| Formula | Space group | Case | Theory | Remark | Result |
|---|---|---|---|---|---|
| Zn_6/m-HfO2(-111) with 2.3 terminal OH/nm² and 2.3 bridging OH/nm² | - | without surface reaction | HSE06+D3(BJ)//r²SCAN+rVV10 | the same calculation in r2SCAN+rVV10 missed its lab check; the flat form may be barely stable, or a saddle; the flat form isn't level | E(heaped or upright) − E(flat-lying) -0.39 eV |
| the reaction Mo(Cp)* → Mo(cyclo[CCHCHCHCH])* + H* on Mo/Si-terminated tetragonal MoSi2(110) | - | - | rev-vdW-DF2 | this method missed its lab check | activation energy from the adsorbed reactant 0.77 eV |
| interstitial H near the interface of Al2O3 on As-terminated GaAs(001) | - | 2.4 Å into the GaAs from interface 2, the lower As-terminated (001) face of GaAs against Al2O3, bonded to 1 As at charge +1, bonded to 1 Ga at charge -1 | HSE06 hybrid DFT | one site in one model; its depth differs with its charge; this method missed its lab check; includes rebonding | mass-weighted atomic displacement on charge capture or emission, ΔQ (+1/-1) 12.1 amu^½ Å |
| shorted capacitor of polar (Pca21) Hf0.5Zr0.5O2 (001) on Ti-ended TiN(111) and under Pd(111) | - | 8 cation planes thick, ordered alloy, rock-salt TiN and fcc Pd strained to fit the film, abrupt single-domain model, polarization counted from cubic fluorite, polarized toward the top interface | PBEsol on r²SCAN+rVV10 geometries | the same calculation in HSE06 missed its lab check; the top electrode is strained by up to 5.4% | EC − EF at the interface that the polarisation points away from 1.00 eV; n-type Schottky barrier with polarisation pointing towards the interface 3.07 eV; φBp at the interface where P points from the electrode into the film 3.12 eV; hole Schottky barrier height with polarization pointing toward the interface 1.05 eV |
| SiHI2 adsorbed on Si-terminated IrSi(011) (axes b < a < c) precovered with 2.5 CH2CHCH2 per nm² | - | surface cell area 1.57 nm² | RPBE//rev-vdW-DF2 | the same calculation in rev-vdW-DF2 missed its lab check on clean surfaces; the layer rearranges into a higher form than its reference, and a lower one may exist | formation energy referenced to gas-phase HI, SiH4 and H2 -1.62 eV |
| GaSe-type Ga2SSe bilayer (upper layer S-Ga-Ga-Se, lower layer Se-Ga-Ga-S, from the bottom) sliding from AbbA BccB to AbbA CaaC stacking | - | site order: bottom to top, uppercase = anion | r²SCAN+rVV10 | not checked against measurements | Frenkel-Kontorova shear soliton energy 0.740 eV/nm; tensile DW energy (FK model) 1.206 eV/nm; tensile domain wall thickness in the FK model 6.87 nm |
| elementary step SiICH3* → CH3* + SiI* over the Si termination of C49-TiSi2(021) indexed with a < c < b | - | - | optB88-vdW//rev-vdW-DF2 | not checked against measurements | ΔE_rxn (species adsorbed separately) -0.35 eV |
| rhombohedral LaAlO3 | R-3c | Bi on La's site | HSE06 hybrid DFT | a further charge may be stable | highest thermodynamically stable charge state 0.00 e; lowest stable charge state -2 e |
| cubic Y2O3 | Ia-3 | Ca on Y's site next to a vacancy of O, charge 0, spin 1/2, on the Y site with 6 O at a mean 2.28 Å, about C1 symmetry | DD-PBE0 on HSE06 geometries | - | total spin-up minus spin-down population of the Ca atoms 0.14 electrons; total spin-up minus spin-down population of the O atoms 0.26 electrons; total spin-up minus spin-down population of the Y atoms 0.60 electrons |
| bare (110)-oriented copper surface | - | C atom (in CH3; bonded to 3 H, and to 2 Cu of the surface) of the adsorbed product of the step AlMe3 → AlMe2* + Me*, adsorbed at an areal density of 0.93/nm² | RPBE ΔSCF on r²SCAN+rVV10 geometries | its lab check passed, but had no case like this; the product may have lower forms | EB(C 1s) (EF = 0, calibrated to one experimental line) 283.54 eV |
| clean GaN(10-10) | - | F atom (in C5HF6O2; bonded to C; F-C 1.31 Å; one of 2 alike) of reacted hexafluoroacetylacetone (enol) (split into C5HF6O2 (on Ga and N) and H (on N)), adsorbed at an areal density of 1.01/nm² | r²SCAN+rVV10 | other products may be lower | perpendicular height above the outermost heavy atom of the adsorbate-free substrate 3.7 angstrom |
| reaction AlH3(N(CH3)3)* → AlH3* + N(CH3)3* on Al-terminated γ-TiAl(110) precovered with 3.7 N(CH3)2 per nm² | - | surface cell area 1.37 nm² | harmonic transition-state theory on r²SCAN+rVV10//rev-vdW-DF2 | the same calculation in rev-vdW-DF2 missed its lab check on clean surfaces' barriers; the barrier may be far too high, as the path may not begin at the reactant's lowest pose; the layer rearranges into a higher form than its reference, and a lower one may exist; the barrier may be far too high, as the top wasn't joined to the reactant; no saddle, as the path falls straight to the products; the slab's lower magnetic state isn't used; may be too fast, as any rise to the separated fragments isn't counted | log10 of the reactive uptake coefficient at 300 °C, excluding site blocking by the layer 0.0 |